First-principles data

DFT-r2SCAN predicts that an In1 N4 P1 Zn2(010) slab in Pmn2₁ (top layer Zn₂N₂, then N, from the bulk band edges) has an ionization potential of 5.5 eV.
DFT-HSE06 predicts that a Ca2 Ge2 In1 Li1(100) slab in Pnma (top layer LiCa, then CaIn, from the bulk band edges) has an ionization potential of 2.2 eV.
DFT-HSE06 gives a Ge1 O6 Te2(011) slab in P2₁/c (top layer O, then Te and O, from the bulk band edges) an ionization potential of 7.6 eV.
DFT-r2SCAN predicts that the (11-20) surface of Eu(ClO4)3 in P63/m (ending in O over 2 O, half a plane of Cl2O2, 2 O, Cl, 2 O and Cl, from the bulk band edges) has an ionization potential of 8.9 eV.
r2SCAN+rVV10 predicts that an Ag2 Al2 Se3 Te1(110) slab in C2 (top layer Ag, then Se, from the bulk band edges) has an ionization potential of 5.7 eV.
DFT-HSE06 predicts that a Bi2 O9 S2(010) slab in P-1 (top layer O, then half a plane of O, half a plane of O and Bi, from the bulk band edges) has an ionization potential of 9.1 eV.
DFT-HSE06 predicts that a (100)-oriented surface of LaCuOSe (lanthanum copper oxyselenide) in P4/nmm (top layer LaCuOSe, then LaCuOSe, from the bulk band edges) has an ionization potential of 4.2 eV.
DFT-r2SCAN gives a (0001)-oriented surface of Sc₂O₃ (scandium sesquioxide) in R-3c (top layer Sc, then 3 O, from the bulk band edges) an ionization potential of 4.9 eV.
r2SCAN+rVV10 predicts that a KDy(C₂O₄)(SO₄)·H₂O(001) slab in P2₁/c (top layer O, then 2 H (out of DyH₂), O, S, 2 O, O, Dy (out of DyH₂) and O, from the bulk band edges) (remark: 4f levels left out) has an ionization potential of 8.0 eV.
DFT-r2SCAN predicts that an O6 Sb1 Sc1 Zn2(11-20) slab in R3 (top layer 2 O, then O, from the bulk band edges) has an ionization potential of 7.5 eV.
DFT-HSE06 gives a Cd1 Sn1 Te4 Tl2(110) slab in I-42m (top layer half a plane of Tl, then Te, from the bulk band edges) an ionization potential of 4.4 eV.
DFT-HSE06 predicts that a Cu2 Hg1 S1 Se3 Si1(11-1) slab in Cm (top layer half a plane of Hg, then S, from the bulk band edges) has an ionization potential of 5.4 eV.